HCO(a) → CH(a) + O(a) on TiN(100)-N/Ti by optB88-vdW//rev-vdW-DF2 (remark: not checked against measurements) -> reaction energy E_rxn, non-interacting separate adsorbates -0.14 eV
reaction Al(acac)I* → AlI* + acac* on Al-terminated θ-CuAl2(001), acac: acetylacetonate by rev-vdW-DF2 (remark: this method puts whole depositions too far uphill; the surface itself rearranges) -> reaction energy E_rxn, non-interacting separate adsorbates 0.42 eV
elementary step cyclo-C5* → CCCCC* on the Rh(211) surface, ring-C5: a ring of bare carbon atoms by r²SCAN+rVV10//rev-vdW-DF2 (remark: not checked against measurements; the surface itself rearranges; the slab's lower magnetic state isn't used) -> reaction energy E_rxn, non-interacting separate adsorbates -1.69 eV
reaction Mo((CH3)3CN)(NH2)* → Mo((CH3)3CNH)(NH)* on Mo/N-terminated β-Mo2N(001) by rev-vdW-DF2 (remark: this method puts whole depositions too far uphill; the program warned about an electronic state) -> reaction energy E_rxn, non-interacting separate adsorbates 0.43 eV
step Al(N(CH3)2)Cl2* → AlCl2* + N(CH3)2* on the Al/Co-terminated CoAl(110) surface by r²SCAN+rVV10//rev-vdW-DF2 (remark: this method puts whole depositions too far uphill; the slab's lower magnetic state isn't used) -> reaction energy E_rxn, non-interacting separate adsorbates 0.08 eV
reaction Al(EtCp)I* → AlI* + (EtCp)* on Al/Ni-terminated NiAl(110) by rev-vdW-DF2 (remark: this method puts whole depositions too far uphill) -> reaction energy E_rxn, non-interacting separate adsorbates 0.28 eV
CH3CH(CH3)NC(CH3)N* + O* -> CH3C(CH3)NC(CH3)N* + OH* on Cu (111) by r²SCAN+rVV10//rev-vdW-DF2 (remark: not checked against measurements) -> reaction energy E_rxn, non-interacting separate adsorbates -0.06 eV
amorphous SiO2 with 4.1 OH per nm², reaction O-H* + Ru(dmpd)2 → O-Ru(dmpd)* + Hdmpd (Ru(dmpd)2 = bis(2,4-dimethylpentadienyl)ruthenium) at a full inhibitor layer of acetic acid (bound by AcOH + OH* → C2H3O2* + H2O; 3.4 per nm²), less one molecule per cell,, 1.45 nm² cell by ωB97M-V//r²SCAN+rVV10 (remark: not checked against measurements; one patch of a glass that a learned potential made; the separated products may be too high; the slab has a lower form) -> energy of the separated products relative to the separated reactants 0.60 eV
CH3NHCH2CH(a) → CH3NCH2CH(a) + H(a) on NiSi(111)-Ni/Si by rev-vdW-DF2 (remark: not checked against measurements) -> reaction energy E_rxn, non-interacting separate adsorbates -0.44 eV
amorphous Si3N4 with 4.3 NH2 and 4.3 NH per nm², reaction [C4H7O2]* + MoCl5 → Cl* + [C4H7O2]MoCl4 at a full inhibitor layer of butanoic acid (bound by nPrCOOH + NH2* → C4H7O2* + NH3; 4.3 per nm²), less one molecule per cell,, 1.16 nm² cell by rev-vdW-DF2//r²SCAN+rVV10 (remark: not checked against measurements; its edge-sharing tetrahedra may be unusually reactive; one patch of a glass that a learned potential made; the slab has a lower form) -> E(adsorbed products) − E(separated reactants) -0.71 eV
dissociation of adsorbed Al(N(CH3)2)2Cl into adsorbed Al(N(CH3)2)Cl and N(CH3)2 on Al/Sc-terminated Al3Sc(111) by optB88-vdW//rev-vdW-DF2 (remark: this method puts whole depositions too far uphill) -> reaction energy E_rxn, non-interacting separate adsorbates 0.22 eV
reaction Ir(CH2CHCHCH2)(Cp)* → Ir(CH2CHCCH2)(Cp)* + H* on Ir(211) by rev-vdW-DF2 (remark: this method puts whole depositions too far uphill) -> reaction energy E_rxn, non-interacting separate adsorbates -1.29 eV
N2H4* + Cl* -> NH2NH* + HCl* on Ru (0001) by RPBE//rev-vdW-DF2 (remark: not checked against measurements) -> reaction energy E_rxn, non-interacting separate adsorbates 1.17 eV
ScSi(010) surface reaction cyclo[C(CH3)CH2CH2CH2CH](ad) → cyclo[C(CH3)CH2CH2CHCH](ad) + H(ad) (Sc/Si-terminated, axis convention c < a < b) by r²SCAN+rVV10//rev-vdW-DF2 (remark: not checked against measurements; the program warned about an electronic state) -> reaction energy E_rxn, non-interacting separate adsorbates -0.22 eV
non-crystalline RuO2 skin on Ru(0001) carrying 3.8 OH groups per nm² (native oxide of ruthenium, modelled), reaction Ru(tmm)(CO)3 → Ru(tmm)(CO)2* + CO* (and then CO leaves to the gas; Ru(tmm)(CO)3 = tricarbonyl(trimethylenemethane)ruthenium), 1.57 nm² cell by rev-vdW-DF2//r²SCAN+rVV10 (remark: not checked against measurements; its electronic state is in doubt; one patch of a glass that a learned potential made) -> reaction energy with the products still adsorbed and the surface annealed, referenced to the separated reactants -0.29 eV, energy of the separated products relative to the separated reactants, with surface annealing 0.92 eV, energy of desorption of the volatile product 1.21 eV
reaction Me-amd* → CH3NC(CH3)NCH2* + H* on Al-terminated RuAl(100), Me-amd: N,N'-dimethylacetamidinate by r²SCAN+rVV10//rev-vdW-DF2 (remark: not checked against measurements) -> reaction energy E_rxn, non-interacting separate adsorbates 0.69 eV
cleavage of Ir(CO)2* into Ir(CO)* and CO* on IrSi(011) terminated by Si (axis convention b < a < c) by RPBE//rev-vdW-DF2 (remark: this method puts whole depositions too far uphill) -> reaction energy E_rxn, non-interacting separate adsorbates 0.55 eV
elementary step *Al(CH3)3 + *MoO2Br2 → *Al(CH3)3Br + *MoO2Br on the Mo(321) surface by optB88-vdW//rev-vdW-DF2 (remark: this method puts whole depositions too far uphill) -> reaction energy E_rxn, non-interacting separate adsorbates 0.72 eV
splitting of an adsorbed C2H2 molecule into 2 CH adspecies on Pt(111) by r²SCAN+rVV10//rev-vdW-DF2 (remark: not checked against measurements) -> reaction energy E_rxn, non-interacting separate adsorbates -0.79 eV
Si2N2O (amorphous), reaction Si-O + HBr → Si-Br + H-O of one molecule with one Si-O bond, at one 1.64 Å bond picked as typical, with the attacked Si bonded to 1 O and 3 N, and the leaving O to 2 Si at an angle of 126° to the bond by rev-vdW-DF2 on r²SCAN+rVV10 geometries (remark: the same calculation in r2SCAN+rVV10 missed its lab check on reaction energies; a learned potential made the glass; other bonds change too) -> energy change on reaction, starting from the free gas and the gas-free glass (negative when favoured) 1.34 eV
the reaction HCl* + O* → OH* + Cl* on Si-terminated NiSi2(111) by rev-vdW-DF2 (remark: not checked against measurements) -> reaction energy E_rxn, non-interacting separate adsorbates -2.16 eV
dissociation of adsorbed Al(CH3CH(CH3)O)Cl into adsorbed Al(CH3CH(CH3)O) and adsorbed Cl on the Al-terminated Al3Ti(110) surface by optB88-vdW//rev-vdW-DF2 (remark: this method puts whole depositions too far uphill) -> reaction energy E_rxn, non-interacting separate adsorbates 0.94 eV
amorphous InGaZnO4 with a surface OH concentration of 6.9 × 10¹⁴ cm⁻², etch step *Ga + *OH + HF(g) + HF(g) → *Ga-F + HF(g) + H2O(g) (HF turning OH into H2O, with a second HF as the proton's relay, with its F going to Ga), 1.16 nm² cell by r²SCAN+rVV10 (remark: not checked against measurements; one patch of a glass that a learned potential made; the product is barely a minimum; the surface is metastable, as it has a lower form) -> energy of reaction from the isolated reactants to the adsorbed products, without desorption -1.94 eV, co-desorption energy of the two gaseous products 1.60 eV
I2* → 2 I* on Si-terminated tetragonal MoSi2(112) by r²SCAN+rVV10//rev-vdW-DF2 (remark: not checked against measurements) -> reaction energy E_rxn, non-interacting separate adsorbates -2.11 eV
reaction H2* + Br* → HBr* + H* on Si-terminated C49-TiSi2(021) (axes a < c < b) by optB88-vdW//rev-vdW-DF2 (remark: not checked against measurements) -> reaction energy E_rxn, non-interacting separate adsorbates 0.99 eV
Si(110) surface with each topmost Si atom bonded to one F atom, etch step (*Si)SiF3 + HF(g) → *SiH + SiF4(g) (HF breaking the last Si-Si back bond; once the site has reacted with 2 F2), 1.25 nm² cell by HSE06-D3(BJ)//r²SCAN+rVV10 with a ωB97M-V cluster correction (remark: not checked against measurements; may include the relief of strain in an etched pit) -> energy of the separated products relative to the separated reactants -2.57 eV, ΔE_rxn from isolated reactants to adsorbed products (before desorption) -2.74 eV, E_des of the gaseous product 0.17 eV
fluorinated silica glass (SiOF) at 7 at.% F (simulated as Si36F8O68), reaction Si-O + H2 → Si-H + H-O of one molecule with one Si-O bond, at one 1.62 Å bond picked as typical, with the attacked Si bonded to 4 O, and the leaving O to 2 Si at an angle of 142° to the bond by r²SCAN on r²SCAN+rVV10 geometries (remark: the same calculation in r2SCAN+rVV10 missed its lab check on reaction energies; the glass is a bond-switching model) -> energy change on reaction, starting from the free gas and the gas-free glass (negative when favoured) 1.25 eV
a-Al2O3 with an OH site density of 7.2 sites/nm², reaction O-H* + InMe3 → O-InMe2* + CH4 (InMe3 = trimethylindium), 1.11 nm² cell by rev-vdW-DF2//r²SCAN+rVV10 (remark: not checked against measurements; one patch of a glass that a learned potential made; the slab has a lower form) -> E(adsorbed products) − E(separated reactants) -2.30 eV, energy of the separated products relative to the separated reactants -2.10 eV, energy of desorption of the volatile product 0.21 eV
W(110) with 3.5 F per nm² on its terrace, etch step *WF + *F → WF2(g) (the W is an adatom, and takes F from the terrace), 1.13 nm² cell by RPBE//r²SCAN+rVV10 (remark: not checked against measurements) -> energy of reaction to the adsorbed products, desorption energy not included -0.13 eV, energy change to the adsorbed product in its lowest-energy binding mode found -0.29 eV
the reaction CH2C(O)CHC(CH2)O* → CH2CCHC(CH2)O* + O* on Si-terminated PtSi(011) (axes b < a < c) by RPBE//rev-vdW-DF2 (remark: not checked against measurements; the surface itself rearranges) -> reaction energy E_rxn, non-interacting separate adsorbates 0.00 eV
otherwise adsorbate-free Si(001)-(2×1) capped by one monolayer of Ge, reaction AsH2* → AsH* + H* (decomposition of an adsorbed fragment; the group's H moves to a surface Ge atom that is three or more bonds from its site, and its As atom bonds to a surface Ge atom that is two bonds from its site) at the two atoms of one dimer (Ge-AsH2 and Ge-H), 2.36 nm² cell by rev-vdW-DF2//r²SCAN+rVV10 (remark: not checked against measurements) -> energy of reaction to the product, lowest-energy site found -0.26 eV
a-HfO2 with 6.7 F/nm², etch step *HfF4 + *O + HF(g) + H2O(g) → *HfF4-F + *O-H + H2O(g) (HF splitting its H-F bond over HfF4 and O, with H2O as the proton's relay), at a site where one Hf atom starts bonded to O at 1.96, O at 2.03, O at 2.03, F at 2.16, F at 2.18, F at 2.25, F at 2.43 Å, 1.19 nm² cell by RPBE//r²SCAN+rVV10 (remark: not checked against measurements; one patch of a glass that a learned potential made; one site of one small amorphous model; other bonds change too; the product isn't quite the equation's; the surface is metastable, as it has a lower form) -> net reaction energy including product desorption, relative to the separated reactants -0.87 eV, energy of reaction from the isolated reactants to the adsorbed products, without desorption -1.11 eV, E_des(product) 0.24 eV